DFT results

Rh2PtGa2 [P-3m1] | r²SCAN | 450 nm reflectance 51 % | 550 nm reflectance 54 % | 633 nm reflectance 55 % | 650 nm reflectance 56 %
YNiAl6 [P4/mmm] | r²SCAN | 450 nm reflectance 58 % | 550 nm reflectance 57 % | 633 nm reflectance 57 % | 650 nm reflectance 58 %
Pt5Cu3 [Cmmm] | r²SCAN | 450 nm reflectance 64 % | 550 nm reflectance 69 % | 633 nm reflectance 72 % | 650 nm reflectance 73 %
Rh3PdB2 [Pm] | r²SCAN | 450 nm reflectance 47 % | 550 nm reflectance 54 % | 633 nm reflectance 58 % | 650 nm reflectance 59 %
ordered LaAu2Ge0.5Si1.5 [P-4m2] | r²SCAN | 450 nm reflectance 54 % | 550 nm reflectance 54 % | 633 nm reflectance 50 % | 650 nm reflectance 49 %
MgPt5Zn2 [I4/mmm] | r²SCAN | 450 nm reflectance 62 % | 550 nm reflectance 64 % | 633 nm reflectance 64 % | 650 nm reflectance 63 %
Hf2VMn3 [R-3m] | r²SCAN | 450 nm reflectance 56 % | 550 nm reflectance 55 % | 633 nm reflectance 52 % | 650 nm reflectance 53 %
SrCu8As4 [I4/m] | r²SCAN | 450 nm reflectance 44 % | 550 nm reflectance 46 % | 633 nm reflectance 42 % | 650 nm reflectance 42 %
SrY2Rh9 [R-3m] | r²SCAN | 450 nm reflectance 60 % | 550 nm reflectance 67 % | 633 nm reflectance 69 % | 650 nm reflectance 68 %
ScI2 [P63mc] | r2SCAN+rVV10 | 450 nm reflectance 14 % | 550 nm reflectance 10 % | 633 nm reflectance 7 % | 650 nm reflectance 6 %
Ca2Au4Zn3In [P-4m2] | r²SCAN | 450 nm reflectance 71 % | 550 nm reflectance 76 % | 633 nm reflectance 80 % | 650 nm reflectance 79 %
CaLaBi [I4/mmm] | r2SCAN+rVV10 | 450 nm reflectance 41 % | 550 nm reflectance 37 % | 633 nm reflectance 36 % | 650 nm reflectance 36 %
ZrTaIr2 [Amm2] | r²SCAN | 450 nm reflectance 52 % | 550 nm reflectance 52 % | 633 nm reflectance 51 % | 650 nm reflectance 51 %
Y4SiI5 [C2/m] | r2SCAN+rVV10 | 450 nm reflectance 19 % | 550 nm reflectance 29 % | 633 nm reflectance 29 % | 650 nm reflectance 29 %
Pd2ZrGa [Fm-3m] | r²SCAN | 450 nm reflectance 37 % | 550 nm reflectance 39 % | 633 nm reflectance 37 % | 650 nm reflectance 37 %
Sc3GaTe2 [C2/m] | r²SCAN | 450 nm reflectance 38 % | 550 nm reflectance 38 % | 633 nm reflectance 38 % | 650 nm reflectance 38 %